Crystal & Space group & Method & Result \\
\hline
GaAl$_2$Sb$_3$ & P3m1 & DFT-PBE & a-axis lattice constant 4.406 Å; length of lattice vector c 10.77 Å \\
Ta2O5 & Cmmm & DFT-r2SCAN & a-axis lattice constant 3.845 Å; b 13.06 Å; length of lattice vector c 3.865 Å \\